Computed values

According to DFT (r2SCAN), AlB2-type niobium diboride has a density of states within about 0.2 eV of the Fermi energy of 0.330 states/eV per atom, a mean Fermi speed of 8.406 10⁵ m/s, a GH of 202.3 GPa, a Hill-averaged Young's modulus of 494.1 GPa, a C11 of 602.9 GPa and a C12 of 127.0 GPa. Measurements on it find a Young's modulus of 630 GPa.